DFT results

ZrGeSb (P4/nmm), uniaxial [001] strain of -1% / r2SCAN / mean transverse normal strain: 0.226 %
Cs$_4$TlCl$_5$ (I4) / MS-B86bl (remark: doubtful) / reciprocal of the direction-averaged inverse hole effective mass: 2.350 mₑ
Ca3SbIBr2 (P4/mmm, no. 123) / HSE06 / bulk modulus B: 31 GPa
Pb$_2$TeI$_2$ (R$\bar{3}$m) / AK13 / mean clamped-ion dielectric constant: 7.449 / n$_∞$ (orientational average): 2.729
Pb2Fe2OS2F2 (I4/mmm), -2% biaxial strain in the (001) plane / r2SCAN (remark: doubtful: the run may have ended in a false, metastable or unconverged electronic or spin state) / lowest q = 0 optical phonon frequency ν$_{opt}$ (minus sign if imaginary): 40.20 cm⁻¹
ZrTaMo$_2$Ge$_2$ (P4mm) / optB86b-vdW / density of states within about 0.2 eV of the Fermi energy: 0.708 states/eV per atom
CoCu$_5$ (Cmmm) / vdW-DF-cx / density of states within about 0.2 eV of the Fermi energy: 0.851 states/eV per atom / spin polarisation in the vicinity of the Fermi level: -64.01 % / maximum local spin moment: 1.255 Bohr magnetons
InGaF6 (R-3) / HLE17 (remark: doubtful) / reciprocal of the direction-averaged inverse hole effective mass: 8.197 mₑ